transition-state theory on rev-vdW-DF2//r2SCAN+rVV10 run on TiN (100), bare, reaction MoCl5 → MoCl4* + Cl* at a full inhibitor layer of CF3COOH (bound by CF3COOH → C2O2F3* + ½ H2; 5.6 per nm²), less one molecule per cell,, 1.78 nm² cell, gas at 10 Pa (remark: not checked against measurements; with estimated vibrations) finished: log10 of the reverse rate constant in s⁻¹ (400 °C) = 12.2, log10 of the forward rate per site in s⁻¹, ignoring the reverse reaction (400 °C) = 2.8
transition-state theory on optB88-vdW//r2SCAN+rVV10 run on bare Mo(110), reaction MoCl5 → MoCl4* + Cl* at a full inhibitor layer of methanethiol (bound by MeSH → CH3S* + ½ H2; 7.8 per nm²), less one molecule per cell,, 1.54 nm² cell, gas at 10 Pa (remark: not checked against measurements; each molecule is taken to wait as the bound ion; from a constrained structure, not a true saddle; the inhibitors move aside, over an unknown barrier; with estimated vibrations) finished: log10 of the reverse rate constant in s⁻¹ (400 °C) = 11.1
transition-state theory on r2SCAN+rVV10 run on W (110), bare, reaction Hf(MeCp)2Me(OMe) → C14H19HfO* + H* (by C-H scission; Hf(MeCp)2Me(OMe) = methoxo(methyl)bis(methylcyclopentadienyl)hafnium) at a full inhibitor layer of ethanol (bound by EtOH → C2H5O* + ½ H2; 6.7 per nm²), less one molecule per cell,, 1.48 nm² cell, gas at 10 Pa (remark: not checked against measurements; a product has no bond to the surface, and might desorb; the reference layer relaxed to a lower form; with estimated vibrations) finished: log10 of the reverse rate constant in s⁻¹ (250 °C) = 3.1
transition-state theory on rev-vdW-DF2//r2SCAN+rVV10 run on Cu (111), bare, reaction Ta(NMe2)5 → C10H29N5Ta* + H* (by C-H scission; Ta(NMe2)5 = pentakis(dimethylamido)tantalum) at a full inhibitor layer of acetylacetone (enol) (bound by Hacac → C5H7O2* + ½ H2; 2.7 per nm²), 1.48 nm² cell, gas at 10 Pa (remark: not checked against measurements; a product has no bond to the surface, and might desorb; an unconfirmed saddle; the inhibitors move aside, over an unknown barrier; with estimated vibrations) finished: log10 of the reverse rate constant in s⁻¹ (250 °C) = 6.1
transition-state theory on rev-vdW-DF2//r2SCAN+rVV10 run on hydroxylated ZrO₂(1̄11) in the monoclinic phase, with 4.5 bridging OH/nm², reaction [C2H5O]* + HfCl4 → Cl* + [C2H5O]HfCl3* at a full inhibitor layer of ethanol (bound by EtOH + OH* → C2H5O* + H2O; 4.5 per nm²), 1.33 nm² cell, gas at 10 Pa (remark: not checked against measurements; from a constrained structure, not a true saddle; in the adsorbed product the ligand only bridges to the surface; other bonds change too; with estimated vibrations) finished: log10 of the reverse rate constant in s⁻¹ (250 °C) = -5.1
transition-state theory on HSE06-D3(BJ)//r2SCAN+rVV10 run on non-crystalline Si₃N₄ with 4.3 surface NH₂ and 4.3 surface NH per square nanometer, reaction N-H* + HfCpCl3 → N-Hf(C5H5)Cl2* + HCl (HfCpCl3 = trichloro(cyclopentadienyl)hafnium), 1.16 nm² cell, gas at 10 Pa (remark: r2SCAN+rVV10 missed its lab check on sticking probabilities; its edge-sharing tetrahedra may be unusually reactive; one patch of a glass that a learned potential made; the adsorbed by-product has given its proton to another atom; the slab has a lower form) finished: log10 of the reverse rate constant in s⁻¹ (250 °C) = 10.8
transition-state theory on rev-vdW-DF2//r2SCAN+rVV10 run on AlN(0001) surface terminated by NH₂ on three quarters of the top Al and by NH₃ on the remaining quarter, reaction N-H* + HfCpCl3 → N-Hf(C5H5)Cl2* + HCl (HfCpCl3 = trichloro(cyclopentadienyl)hafnium), 1.00 nm² cell, gas at 10 Pa (remark: this method missed its lab check on sticking probabilities; the adsorbed by-product has given its proton to another atom; the polar slab has an unscreened field) finished: log10 of the reverse rate constant in s⁻¹ (250 °C) = 9.3
transition-state theory on ωB97M-V//r2SCAN+rVV10 run on non-crystalline SiO₂ with 4.1 surface OH groups per square nanometer, reaction O-H* + SiMe3(NEt2) → O-SiMe3* + HNEt2 (SiMe3(NEt2) = (diethylamino)trimethylsilane), 1.45 nm² cell, gas at 10 Pa (remark: r2SCAN+rVV10 missed its lab check on sticking probabilities; one patch of a glass that a learned potential made; the reference surface relaxed to a lower form; the slab has a lower form) finished: log10 of the reverse rate constant in s⁻¹ (250 °C) = 1.1, log10 of the reaction probability per collision (250 °C) = -2.3